Calculated properties

We ran PBEsol on a K-for-Ba substitution (KBa) (12-fold site) in Ba2Ta2O7 (#63) (1 of 8 replaced) and found that its substitutional energy is 4.51 eV. When Te substituting for Se in Sc4As3Se (Cmmm) (1 in 4) is calculated with r²SCAN+D3(BJ)-ATM, the substitutional energy is 1.33 eV. We ran r2SCAN on an In-for-Sb substitution (InSb) in Sr2PtNSb (#123) (1 of 6 replaced) and found that its substitutional energy is 1.45 eV. We ran PET-OMat-S (machine-learned potential) on Ir substituting for Al in zinc-blende AlP (F-43m) (1 in 27) and found that its substitutional energy is 2.56 eV. We ran r²SCAN+D3(BJ) on a Ge-for-In substitution (Ge(In)) (site 2 of 2) in InVO4-I (1 of 4 replaced) and found that its substitutional energy is 2.02 eV. When a Ga-for-Ge substitution (GaGe) (site 1 of 2) in Hf3Ge3N8 (#5) (1 of 6 replaced) is calculated with r2SCAN, the substitutional energy is 0.41 eV. We ran SG4 on a W-for-Nb substitution (W(Nb)) in VTa2NbC4 (#166) (1 of 4 replaced) and found that its substitutional energy is 1.49 eV. When an As-for-Se substitution (AsSe) (site 1 of 3) in Sn5TeSe5 (#2) (1 of 15 replaced) is calculated with optPBE-vdW (remark: doubtful: it includes the strain energy of another functional's geometry), the substitutional energy is 1.14 eV. When a P-for-Te substitution (PTe) (next to 2 Ac, 3 Na and 1 Sb) in Na2AcSbTe4 (#10) (1 of 16 replaced) is calculated with SCAN+rVV10 (remark: doubtful: it includes the strain energy of another functional's geometry), the substitutional energy is 1.90 eV. We ran r2SCAN on Si substituting for As (site 1 of 2) in InGa5P3As3 (Pmm2) (1 in 6) and found that its substitutional energy is 1.69 eV. When an As-for-O substitution (AsO) (2-fold site) in Ba5Cr5O14 (#164) (1 of 14 replaced) is calculated with r²SCAN+rVV10 (remark: not the ground state), the substitutional energy is 4.82 eV. When a P-for-Ge substitution (PGe) (next to 3 Si and 1 Sn) in SnSi5Ge6 (#3) (1 of 12 replaced) is calculated with LDA (remark: doubtful: it includes the strain energy of another functional's geometry), the substitutional energy is 0.28 eV.